Computed values

orthorhombic Mg₄Sc₄CoNi (Cmmm, #65) by PBEsol → average distance d_avg from Ni to the 8 nearest atoms 2.680 Å
triclinic Fe₁₀CoNi (P1̄, #2) by r2SCAN → average distance d_avg from Ni to the 8 nearest atoms 2.467 Å
Ni2AuAgSn4 (C2/m) by r2SCAN → average distance d_avg from Ni to the 8 nearest atoms 2.635 Å
orthorhombic Ti₁₂Mo₂FeNi (Cmmm, #65) by r2SCAN → average distance d_avg from Ni to the 8 nearest atoms 2.669 Å